1. Al3O3N (amorphous), reaction Al-O + NH3 → Al-NH2 + H-O of one molecule with one Al-O bond, at one 1.98 Å bond picked for a low transition state, with the attacked Al bonded to 4 O and 1 N, and the leaving O to 3 Al at angles of 89° and 138° to the bond: r²SCAN+rVV10 (remark: not checked against measurements; a learned potential made the glass; other bonds change too; the search is unsure in glasses with a metal) reactant complex energy with respect to the isolated molecule and the empty glass 0.40 eV
2. adsorbed AlI on Al-terminated Ni2Al3(10-11): rev-vdW-DF2 zero-point energy change on adsorption (ΔZPE) 0.04 eV, Bader charge on the adsorbate (net) -0.23 e, work function change upon adsorption at one adsorbate per 1.21 nm² 0.89 eV, highest-frequency harmonic mode of the adsorbate 382 cm⁻¹
3. bare α-quartz SiO2(0001), closed by siloxane bridges, reaction ZrCl4 → ZrCl3* + Cl* (dissociative adsorption), 1.44 nm² cell: r²SCAN+rVV10 (remark: another bond may react more easily; may be largely strain; charges from the smooth valence density) combined Bader charge of the gas-phase-derived atoms in the adsorbed product state -0.03 e
4. cubic scandium(III) oxide (space group Ia-3), hydrogen interstitial defect (H_i), in the lowest form on its migration path: DFT-PBEsol (remark: a rival form or path lies close; not checked against measurements) lowest eigenvalue of the elastic dipole tensor in charge state -1, with the Fermi level at the VBM (positive for lattice expansion) 2.1 eV, middle of the three eigenvalues of the elastic dipole P, charge state q = -1, Fermi level pinned at the VBM, P > 0 for expansion 4.5 eV, elastic dipole tensor, max. principal value (q = -1, E_F at VBM, > 0 for expansion) 4.5 eV
5. hydroxylated α-phase Al2O3(0001) at 15.3 bridging OH per nm², reaction O-H* + InMe2(dmp) → O-InMe(dmp)* + CH4 (first ligand exchange; dmp = 3-dimethylaminopropyl), 1.37 nm² cell: r²SCAN+rVV10 (remark: not checked against measurements; a bond of the adsorbed molecule has already changed) E_ads before reaction (negative = bound) -1.09 eV
6. complex between the products Pt(NH2)4F2 and HF of the gas-phase Pt(NH2)3F3 + NH3 protolysis, singlet: PW6B95-D3(BJ)//ωB97X-D3(BJ) (remark: not checked against measurements; spin-contaminated) enthalpy at 298 K with respect to the infinitely separated reactants -54.5 kJ/mol
7. ordered Hf0.5Zr0.5O2 (space group Pc), hydrogen interstitial defect next to lanthanum replacing zirconium (H_i–La_Zr), polar orthorhombic phase, Hf and Zr in alternate (001) planes, charge -2, C1 symmetry, local vibrational mode: the highest of 3: DFT-r2SCAN change in harmonic wavenumber upon deuteration at the defect's H site -404.5 cm⁻¹, ν(H)/ν(D) (harmonic, H → D at the defect) 1.395
8. clean Si(001)-(2×1) surface, ε_xx = ε_yy = +3.0%, reaction Te (adatom) + Si (top layer) → Te (top layer) + Si (adatom) (an adatom's exchange into the top layer), 2.51 nm² cell: HSE06-D3(BJ)//r²SCAN+rVV10 (remark: not checked against measurements; a bare dimer is flat rather than buckled in some state; its electronic state is in doubt; on this stretched face a flat dimer may be lower) E_a, largest rise from a local minimum to a saddle point 1.88 eV
9. amorphous 2:3:1 indium-gallium-zinc oxide, O atom (bonded to 2 In, 1 Ga and 1 Zn; 3.89 Å from the defect) at interstitial H (charge +1; as a hydroxyl; nearest metals Zn at 2.5 Å, In at 2.7 Å, Zn at 2.7 Å, In at 2.8 Å and Ga at 3.1 Å): HSE06 on r²SCAN geometries (remark: such values missed their lab check; a learned potential made the glass; includes a lasting rearrangement of the glass) NQCC C_Q for ¹⁷O 3.82 MHz
10. antiferrodistortive strontium titanium oxide, rhodium replacing titanium (RhTi), net spin 1 μB at charge 0 and 0 μB at charge -1: HISS (remark: depends on the cell's size; may include a distortion of the host itself; this method missed its lab check) (1-/0) CTL above the VBM 1.57 eV, (1-/0) CTL below the CBM 2.49 eV
11. bare InP(110), band of the rock of CH3 bonded to Si (mixed with the antisymmetric Si-C stretch of CH3 bonded to Si; the 3rd highest in wavenumber of 4 such; 2 modes per cell) at the reacting site after the step SiMe3(NMe2) → SiMe3* + NMe2*, 1.5 nm² cell: DFT-PBEsol (remark: the product may have lower forms) ω_harm (intensity-weighted mean) 732 cm⁻¹
12. m-hafnium dioxide, zirconium replacing hafnium next to barium replacing hafnium (ZrHf–BaHf), charge -1, spin 1/2, about C1 symmetry, nucleus: Hf with 7 O at 2.00 to 2.74 Å, 2.74 Å from the atom with the most spin: r²SCAN on HSE06 geometries (remark: this charge is never the stable one) net spin within the atom's Voronoi cell -0.009 electrons
13. 3-atom Sb cluster on the clean buckled-dimer Si(100)-p(2×2) surface, unreacted with the surface: DFT-PBEsol (remark: the same calculation in r2SCAN+rVV10 missed its lab check) E(heaped or upright) − E(flat-lying) 0.47 eV
14. Ta(110) with 3.3 Br per nm² on its terrace, etch step *TaBr + *Br → TaBr2(g) (the Ta is an adatom, and takes Br from the terrace), 1.23 nm² cell: r²SCAN+rVV10 (remark: the open-shell product is less sure) zero-point contribution to ΔE_rxn to the separated products -0.04 eV
15. adsorbate-free (100) surface of Si0.5Ge0.5 with p(2×2)-ordered tilted dimers, surface Ge atom (bonded to 3 Si, and to Si of the adsorbate; 0.5 Å below the adsorbate-free surface's top heavy atom) beside reacted SiF4 (split into F3Si (on Ge) and F (on Si)), coverage 0.82 per nm²: HSE06 ΔSCF on r²SCAN+rVV10 geometries (remark: its lab check passed, but had no case like this; one random arrangement of the alloy; a 3p hole stands in for the 3d one; other products may be lower) Ge 3d5/2 BE (vs. E_vac of the adsorbate-free surface, one-point calibration to experiment) 34.22 eV, Ge 3d5/2 relative binding energy (substrate line set to zero) 0.29 eV
16. amorphous Ga-Zn oxide (Ga:Zn = 1:1), Zn atom (bonded to 4 O and 1 H; to 4 O without the defect; 1.73 Å from the defect) at an O vacancy with one H 2.2 Å away (charge -1; as H on metal; the missing O was bonded to 2 Ga and 2 Zn; the metals nearest to the vacant site are Ga at 1.4 Å, Ga at 1.6 Å, Zn at 2.1 Å, Zn at 2.6 Å and Zn at 2.7 Å): LAK on r²SCAN geometries (remark: such values missed their lab check; a learned potential made the glass; metals trap two of the electrons; the sign means little, as η is near 1) nuclear quadrupole coupling constant C_Q of ⁶⁷Zn -13.6 MHz
17. β-gallia, tin replacing gallium next to carbon replacing oxygen (SnGa–CO), charge 0, spin 1/2, on the Ga site with 6 O at a mean 2.00 Å and the O site with 3 Ga at a mean 1.87 Å, about Cs symmetry, nucleus: O with 3 Ga at 1.84 to 1.96 Å, 2.75 Å from the atom with the most spin: r²SCAN on HSE06 geometries (remark: this charge is never the stable one) electric quadrupole interaction constant eQV_zz/h of O-17 6.21 MHz, net spin within the atom's Voronoi cell 0.054 electrons
18. amorphous SiO2 on amorphous InGaZnO4 (model 2), O atom (bonded to 3 Si at 1.77 to 1.78 Å; 2.0 Å from the defect's centre; 5.9 Å into the amorphous SiO2 from the interface) at an O vacancy (charge +2; 5.7 Å into the amorphous SiO2 from the interface) in a stack: DFT-HSE06 (remark: one small model of the interface; atoms move off their sites) ground-state IAO charge of O -0.85 e
19. TiSi (space group Pnma), Os migration by the vacancy mechanism, on Ti's site, paired with a vacancy of Ti, axes b < c < a: PBEsol on r²SCAN geometries (remark: the same calculation in r2SCAN missed its lab check) diffusion activation energy at constant vacancy concentration 2.80 eV
20. 4H-carborundum, vacancy on the silicon sublattice next to vanadium replacing silicon, 4H polytype, charge -2, spin 1/2, on the hexagonal site of Si and the quasi-cubic site of Si, about C1 symmetry, nucleus: V with 4 C at 1.77 to 2.08 Å, part of the defect, 4.38 Å from the atom with the most spin: DFT-HSE06 (remark: the ground state is unsure) net spin within the atom's Voronoi cell -0.075 electrons, s-orbital spin population in the atom's PAW sphere -0.001 electrons, atomic d spin population ρ_d (PAW sphere) -0.074 electrons
21. SiH3CH3* → SiH2CH3* + H* on the Si-terminated NbSi2(10-12) surface with 7.8 CH3/nm² preadsorbed, 1.53 nm² cell: harmonic transition-state theory on r²SCAN+rVV10//rev-vdW-DF2 (remark: the same calculation in rev-vdW-DF2 missed its lab check on clean surfaces' barriers; the barrier may be far too high, as the path may not begin at the reactant's lowest pose; the surface itself rearranges; the layer rearranges into a higher form than its reference, and a lower one may exist; may include a further rebuilding of the surface; any barrier to entering the layer is left out) log10 of the reactive sticking coefficient at 300 °C, neglecting site blocking by the layer -4.5
22. bimolecular gas-phase insertion step GeH2 + BCl3 → BCl2GeH2Cl: ωB97X-D3(BJ) boron–chlorine distance across the broken bond in the product 3.43 Å, B–Cl Mayer bond order in the product (broken bond) 0.03, newly formed B–Ge bond distance in the product 2.06 Å, Mayer bond order of the product's new boron–germanium bond 0.93, newly formed Ge–Cl bond distance in the product 2.15 Å, Mayer bond order of the product's new germanium–chlorine bond 1.01
23. zinc-blende boron monophosphide (space group F-43m), tantalum interstitial defect (Ta_i), charge +1, no free-carrier scattering, 1e20 defects/cm³: HSE06 (partly with r²SCAN force constants) + T-matrix and Boltzmann transport (remark: the same calculation in r2SCAN missed its lab check on dopants that give free carriers; from a small supercell, whose images affect the defect strongly) average phonon-defect scattering rate at 1.5 THz due to force-constant changes only 1.2 ns⁻¹, average phonon-defect scattering rate at 2 THz due to force-constant changes only 4.4 ns⁻¹, average phonon-defect scattering rate at 3 THz due to force-constant changes only 39 ns⁻¹, average phonon-defect scattering rate at 4 THz due to force-constant changes only 190 ns⁻¹, average phonon-defect scattering rate at 6 THz due to force-constant changes only 200 ns⁻¹, average phonon-defect scattering rate at 8 THz due to force-constant changes only 220 ns⁻¹
24. one adsorbed Si atom on an Os(0001) substrate: DFT-PBEsol (remark: not checked against measurements) E_ads (vs. isolated atom, negative = bound) -6.036 eV
25. cubic indium sesquioxide, zinc replacing indium next to nitrogen replacing oxygen (ZnIn–NO), charge +4, C1 symmetry, local vibrational mode: the 2nd highest of 4 found about its light atoms, mainly a stretch of O-N: HSE06 at r²SCAN's lattice (remark: its lab check passed, but had no case like this; the defect has a further local mode, which wasn't calculated) harmonic frequency ω 1441 cm⁻¹
26. pristine Cu(100), C atom (bonded to H, O and 2 C) of intact adsorbed iPrOH, coverage 0.99 per nm²: RPBE ΔSCF on r²SCAN+rVV10 geometries E_B(C 1s) (E_F = 0, calibrated to one experimental line) 286.80 eV
27. hydroxylated monoclinic ZrO2(-111), with 4.5 bridging OH per nm², surface Zr atom (bonded to 6 O, and to Cl of the adsorbate; 1.6 Å below the adsorbate-free surface's top heavy atom; one of 2 alike) beside the adsorbed product of the step O-H* + TiCl4 → O-TiCl3* + HCl, coverage 0.75 per nm²: r²SCAN ΔSCF on r²SCAN+rVV10 geometries (remark: its lab check passed, but had no case like this; the product may have lower forms; less sure for a transition metal in a compound) Zr 3d5/2 relative binding energy (substrate line set to zero) 0.06 eV, initial-state component of the Zr 3d5/2 binding energy shift with respect to the substrate line 0.02 eV, core-hole screening contribution to the Zr 3d5/2 BE shift relative to the substrate signal 0.04 eV
28. noncentrosymmetric orthorhombic Pca2₁ polymorph of Hf0.5Zr0.5O2, (101) film at -1% biaxial strain, one quasi-random Hf16Zr16O64 cell, uniform polarization reversal with the polar and spacer layers swapping roles: HSE06 on r²SCAN+rVV10 geometries calculated E_gap (at the transition state) 6.03 eV
29. one platinum atom incorporated substitutionally on the tantalum sublattice 3.3 Å beneath the epsilon-TaN(10-11) surface terminated by nitrogen: BEEF-vdW on rescaled rev-vdW-DF2 geometries (remark: the same calculation in rev-vdW-DF2 missed its lab check on pure metals) energy to replace one tantalum atom with platinum using the elemental solids as reservoirs 3.81 eV
30. O/Ru(10-10) at a coverage of 6.5 atoms/nm², recoil ejection of O from the surface, kick along the outward normal to the O atom, which has 3 O-Ru bonds to the surface and is outermost, 0.92 nm² cell at 0 K: r²SCAN molecular dynamics (remark: this method missed its lab check on differences between elements' cohesive energies) E_th for recoil ejection 5.94 eV, ratio of the recoil energy threshold to the removal energy with atoms held fixed 1.08
31. reaction Ni(acac)2* → Ni(acac)* + acac* on Ni/Si-terminated NiSi(111) precovered with 2.6 H per nm², 1.54 nm² cell, acac: acetylacetonate: harmonic transition-state theory on r²SCAN+rVV10//rev-vdW-DF2 (remark: the same calculation in rev-vdW-DF2 missed its lab check on clean surfaces' barriers; the layer rearranges into a higher form than its reference, and a lower one may exist; the path may rise further; only an estimate, as no saddle converged; may be too fast, as any rise to the separated fragments isn't counted; DFT didn't follow the whole path) log₁₀ of the forward rate constant k_f (s⁻¹) at 200 °C 8.8, log₁₀ of the forward rate constant k_f (s⁻¹) at 300 °C 9.3, log₁₀ of the forward rate constant k_f (s⁻¹) at 400 °C 9.6, log10 of the reactive sticking coefficient at 300 °C, neglecting site blocking by the layer 0.0
32. hexagonal lanthanum(III) oxide, vacancy on the oxygen sublattice next to strontium replacing lanthanum (VO–SrLa), charge +1, on the O site with 4 La at 2.37 to 2.45 Å: DFT-r2SCAN (remark: such values missed their lab check) initial-state O 1s core-level binding-energy shift relative to the perfect crystal, averaged over 3 atoms 2.2 Å from the defect center -0.05 eV, initial-state O 1s core-level binding-energy shift relative to the perfect crystal, averaged over 3 atoms 3.5 Å from the defect center -0.05 eV, initial-state O 1s core-level binding-energy shift relative to the perfect crystal, averaged over 3 atoms 3.9 Å from the defect center 0.21 eV, initial-state O 1s core-level shift ΔE_B with respect to the perfect crystal for the atom at 4.8 Å from the defect centre 0.08 eV, initial-state O 1s core-level binding-energy shift relative to the perfect crystal, averaged over 3 atoms 5.7 Å from the defect center 0.23 eV